Calculated properties

C5H5BF3NO (space group P-1, No. 2) by HSE06 hybrid DFT → computed direct gap E_g^dir 3.84 eV, computed E_g (with SOC) 3.43 eV
Pu4ZrO10 (space group R-3m) by HSE06 hybrid DFT → computed direct gap E_g^dir 3.04 eV
Pa2BrCl8 (space group C2/m, No. 12) by HSE06 hybrid DFT → computed direct gap E_g^dir 0.84 eV
GaAlAsP (space group R3m) by GW (G0W0@r2SCAN) → computed direct gap E_g^dir 2.35 eV, Z factor at the valence band edge 0.78, spectral weight of the quasiparticle peak at the CBM 0.79, computed E_g (with SOC) 2.28 eV, computed lowest direct energy gap with spin–orbit effects 2.28 eV
SiC (space group P42/mnm) by HSE06 hybrid DFT → computed direct gap E_g^dir 3.83 eV, computed E_g (with SOC) 2.96 eV [measured: SiC (3C, F-43m): smallest direct gap = 6.0 eV (298 K); SiC (phase not stated): band gap = 2.86 eV (298 K, one of two polymorphs)]
Rb2Mg3SnAs4 (space group Cm) by HSE06 hybrid DFT → computed direct gap E_g^dir 0.31 eV, computed E_g (with SOC) 0.25 eV, computed lowest direct energy gap with spin–orbit effects 0.25 eV
Pb3I2O6Cl4 (space group C2/c, No. 15) by HSE06 hybrid DFT → computed direct gap E_g^dir 4.42 eV, computed E_g (with SOC) 4.04 eV, computed lowest direct energy gap with spin–orbit effects 4.08 eV
ZnLaGeBr (space group R-3m, No. 166) by HSE06 hybrid DFT → computed direct gap E_g^dir 1.32 eV, computed E_g (with SOC) 0.79 eV
CaPu(BO3)2 (space group R-3) by r2SCAN+U → computed direct gap E_g^dir 2.00 eV, computed E_g (with SOC) 2.01 eV
bismuth protactinium sulfide (BiPaS4) (space group C2/m, No. 12) by HSE06 hybrid DFT → computed direct gap E_g^dir 2.63 eV, computed E_g (with SOC) 2.13 eV, computed lowest direct energy gap with spin–orbit effects 2.37 eV
thallium silver sulfide (Tl3AgS2) (space group C2/m, No. 12) by HSE06 hybrid DFT → computed direct gap E_g^dir 1.62 eV, computed E_g (with SOC) 1.12 eV, computed lowest direct energy gap with spin–orbit effects 1.51 eV
FeGaCl5 (space group C2/c) by HSE06 hybrid DFT → computed direct gap E_g^dir 4.02 eV